Compound; Space group; Case; Theory; Remark; Isotropic ¹³C hyperfine coupling a [MHz]; Axial ¹³C hyperfine coupling b (A∥ = a + 2b) [MHz]; Net spin on the atom (in its Voronoi cell) [electrons]
4H-SiC; P63mc; S on C's site next to interstitial N, 4H polytype, charge 0, spin 1/2, on the hexagonal site of C, about C1 symmetry, nucleus: C with 4 Si at 1.88 to 1.89 Å, 3.58 Å from the atom with the most spin; PBEsol on HSE06 geometries; this charge is never the stable one; 33.4; 0.14; 0.006
diamond (carbon); -; Mg–vacancy pair, charge -2, spin 1, about D3d symmetry, nucleus: C with 4 C at 1.50 to 1.55 Å, 1.5 Å from the atom with the most spin, mean of 12 alike; PBEsol on HSE06 geometries; -; -2.34; 0.67; 0.008